Simulation summary

We ran r2SCAN+U+rVV10 on Cs3Hg2MnCl9 (R-3m) and found that its total magnetic moment per atom is 0.00 Bohr magnetons per atom.
We ran r2SCAN+rVV10 on GaBeCsI4 (P2_1/m) and found that its principal EFG component Vzz at the Cs site is 3.50 ×10²¹ V/m², its asymmetry parameter η of the Cs EFG tensor is 0.24, its Cs NQCC (absolute value) is 0.290 MHz, its highest nuclear quadrupole resonance frequency of cesium is 0.062 MHz, its principal EFG component Vzz at the Be site is 0.028 ×10²¹ V/m² and its asymmetry parameter η of the Be EFG tensor is 0.39.